PuNi3-type ThFe3 was studied in r2SCAN, where its K0 equals 108 GPa.
orthorhombic La4InSi3 (#25) was studied in r2SCAN, where its K0 equals 64 GPa.
tetragonal TmCoC (#131) was studied in r2SCAN, where its K0 equals 144 GPa.
tetragonal FeGa2Se4 (#82) was studied in r2SCAN, where its K0 equals 41 GPa.
monoclinic Fe2TeS3 (#6) was studied in r2SCAN, where its K0 equals 59 GPa.
monoclinic WO3 (#14) was studied in r2SCAN, where its K0 equals 47 GPa.
Within r2SCAN, tetragonal Ni12AlSi3 (#123) is found to have a K0 of 230 GPa.
triclinic In(SeO3)F (#2) was studied in r2SCAN, where its K0 equals 48 GPa.